crystal & system & functional & remark & E$_{B}$(Ta 4f7/2) − E$_{B}$(substrate Ta 4f7/2) [eV] \\
\hline
clean (100) facet of the cubic polymorph of TaN (distorted structure) & surface Ta atom (bonded to 5 N, and to Mo of the adsorbate; 0.5 Å below the adsorbate-free surface's top heavy atom) beside the adsorbed product of the step MoO2Cl2 → MoO2Cl* + Cl*, coverage 0.65 per nm² & RPBE ΔSCF on r²SCAN+rVV10 geometries & its lab check passed, but had no case like this; the thin slab distorts; the surface is metastable, as it has a lower form; the program warned about the relaxation's electronic state; the slab is probably too thin, so it may be 0.4 eV off; the product may have lower forms & -0.55 \\